Simulation summary

ZnMn<sub>2</sub>S<sub>4</sub> (zinc manganese sulfide) (No. 227) | GGA-PBEsol | volume: 16 Å³/atom